We ran r²SCAN on Hf2W4Al3C3 (space group C2/c) and found that its 2p-projected electron count per C site in the occupied bands is 3.2 and its occupied C 2p band centre relative to E_F is -5.51 eV.
When CeFe3B2 (space group Cmmm) is calculated with r²SCAN, the 5d-projected electron count per Ce site in the occupied bands is 2.7, the occupied Ce 5d band centre relative to E_F is -2.88 eV, the 4f-projected electron count per Ce site in the occupied bands is 1.1, the occupied Ce 4f band centre relative to E_F is -0.99 eV, the 3d-projected electron count per Fe site in the occupied bands is 6.7 and the occupied Fe 3d band centre relative to E_F is -2.44 eV.